First-principles data

| compound | space group | system | theory | median free path of the heat carriers [nm] | v_median of heat-carrying phonons [km/s] | median relaxation time τ of the heat carriers [ps] |
|---|---|---|---|---|---|---|
| Mg14ZnCoO16 | P4/mmm | at 600 K | r²SCAN+U | 65 | 5.8 | 12 |
| ZrHfO4 | P21 | at 300 K | DFT-r2SCAN | 47 | 3.2 | 12 |
| CuTl2LiSe4 | I-4 | at 300 K | r²SCAN+rVV10 | 110 | 1.5 | 64 |
| ZnTeO4 | C2/c | at 300 K | DFT-r2SCAN | 28 | 3.0 | 8.5 |